gas-phase dissociative ionization e⁻ + P(OEt)3 → P(OEt)2⁺ + OEt + 2 e⁻
functional: B2GP-PLYP-D3(BJ)//ωB97X-D3(BJ)
remark: not checked against measurements; a structure keeps a stray imaginary mode
thermochemical threshold energy at 0 K: 10.08 eV

reaction Ru(EtCp)2* → Ru(cyclo[C(CHCH3)CHCHCHCH])(EtCp)* + H* on Ru(0001) precovered with 0.6 (EtCp) per nm², cell cross-section 1.59 nm^2
functional: optB88-vdW//rev-vdW-DF2
remark: the same calculation in rev-vdW-DF2 missed its lab check on clean surfaces' barriers; any barrier to entering the layer is left out
energy of the transition state relative to the gas-phase reactant: -0.74 eV

cyclo[CH(O)CH2CHCHCHCH] surface species on rhodium (111)
functional: RPBE//rev-vdW-DF2
remark: the same calculation in rev-vdW-DF2 missed its lab check
formation energy (against H2O(g), CH4(g) and H2(g)): 7.94 eV

amorphous SiO2 with 4.1 OH/nm², band of the O-H stretch of hydrogen-bonded OH bonded to Mo and Si (one mode per cell) at the reacting site before the step O-H* + O-MoCl4* → (O)2MoCl3* + HCl (earlier: MoCl5 binds at O-H and loses Cl as HCl), supercell cross-section 1.5 nm²
functional: r2SCAN+rVV10
remark: such values missed their lab check in r2SCAN+rVV10; one small patch, and a learned potential made the glass
harmonic wavenumber: 3277 cm-1
harmonic wavenumber with D in place of H: 2388 cm-1

transition state of the gas-phase ligand exchange Ni(CH2CHCH2)Cp + SiH2Cl2 → NiCpCl + SiH2ClCH2CHCH2, singlet pathway
functional: ωB97X-D3(BJ)
remark: spin-contaminated
Si-C distance (forming bond): 2.13 Å
Si-C Mayer bond order (forming bond): 0.57

clean (100) surface of TiN, tricarbonyl(trimethylenemethane)ruthenium adsorbed on a full inhibitor layer of hexanethiol (bound by HexSH → C6H13S* + ½ H2; 5.6 per nm²), A = 1.78 nm², P = 10 Pa
functional: transition-state theory on r2SCAN+rVV10
remark: not checked against measurements; its electronic state is in doubt; with estimated vibrations
log10 of the equilibrium fractional coverage by the intact molecule, ignoring reactions (250 °C): -11.6

bare AlN(10-10), surface Al atom (bonded to 3 N, and to F of the adsorbate; 0.1 Å above the adsorbate-free surface's top heavy atom; Al-N 1.88 to 1.92 Å, Al-adsorbate F 1.68 Å; one of 2 alike) beside reacted SF6 (split into F3S (on N) and 3 × F (on Al)), coverage 1.08 per nm²
functional: HSE06 ΔSCF on r2SCAN+rVV10 geometries
remark: its lab check passed, but had no case like this; other products may be lower
core-level Al 2p3/2 binding-energy shift (relative to the substrate's own line): 0.88 eV

intermediate in the aqueous cleavage of the Ga-O bond of Ga(OH)F(H2O)-OGa(OH)2(H2O) (a cluster model of Ga2O3) by H2O2 (keeping its O-O bond), 3 further explicit waters, etchant at 1 mol/L, a path on which the metal first binds the new group; at this point: with the bond whole and a new group other than water on the metal
functional: B3LYP-D4/C-PCM
Ga-O distance (bond to the leaving group): 1.909 Å

2H-WSe2, C on the W site
functional: r2SCAN+rVV10 with HSE06 band edges
remark: a charge may not be stable
transition level above valence band (+1/0): 0.09 eV
transition level below conduction band (+1/0): 1.41 eV

amorphous InGaZnO_x (In/Ga/Zn molar ratio 2/1/1), O atom (bonded to 2 In, 1 Ga and 1 Zn; 2.63 Å from the defect) at an O vacancy (charge +2; the missing O was bonded to 2 In and 2 Ga; nearest metals In at 2.2 Å, In at 2.5 Å, Ga at 2.5 Å, Ga at 2.6 Å and In at 3.0 Å)
functional: HSE06 on r2SCAN geometries
remark: such values missed their lab check; a learned potential made the glass; includes a lasting rearrangement of the glass
quadrupole coupling C_Q of ¹⁷O: -3.71 MHz

the reaction Mo(CO)6* → Mo(CO)5* + CO* on Mo(110) precovered with 4.6 NH per nm², 1.75 nm² cell
functional: RPBE//rev-vdW-DF2
remark: no saddle, as the path falls straight to the products
energy of the proposed path's top above the adsorbed reactant: 0.01 eV
energy of the proposed path's top relative to the gas-phase reactant: -1.76 eV

Gd-doped monoclinic HfO2 (P21/c) with Gd on 6.25% of cation sites and charge-compensating vacancies on 1.56% of O sites, epitaxial constraint: polar phase (001), biaxial strain +1%, orientation of lowest energy for this phase, 1 SQS, Hf30Gd2O63
functional: HSE06 on r2SCAN+rVV10 geometries
remark: not checked against measurements; 4f levels left out
computed band gap (counting any defect levels): 5.47 eV